Calculated properties

Task: estimate the vdW-DF-C09 result for hexagonal tantalum molybdenum nitride (Ta5MoN6) [P-6m2] (+2.4% biaxial (0001) strain at constant perpendicular cell length).
Answer: DOS within ~0.4 eV of E_F 0.171 states/eV per atom, strain energy per atom 31.17 meV/atom and mean in-plane stress σ_∥ (positive = tensile) 18.68 GPa